Calculated properties

zinc-blende Ge0.5Si0.5, Mg incorporated on the Ge sublattice, chemically ordered model, uncharged defect, 2 unpaired e⁻ | PBEsol (remark: rough, as its electronic state depends on the k-points) | separation between the magnesium atom and each of its 3 nearest silicon atoms 2.53 angstrom | force constant k of the Mg–Si stretch (3 nearest Si atoms) 4.8 eV/Å² | interatomic distance r(Mg–Si) to the 4th closest Si atom 2.55 angstrom | bond-stretching force constant k between Mg and its 4th closest Si atom 5.2 eV/Å²
4H-silicon carbide, Mg incorporated on the C sublattice, 4H, Mg_C(k), q = 0, relaxed to an off-site Mg_i–V_C-like geometry | r2SCAN | magnesium–silicon separation (3rd closest Si atom neighbouring Mg or its initial position) 2.28 angstrom | k_stretch(Mg–Si) for the 3rd closest Si to Mg among those adjacent to it or to its initial site 11.6 eV/Å² | distance r(Mg–Si) to the 4th nearest Si (counting atoms neighbouring Mg or its site before relaxation) 2.73 angstrom | stretching constant k(Mg–Si) for the 4th nearest Si among atoms neighboring Mg or its starting site 2.6 eV/Å²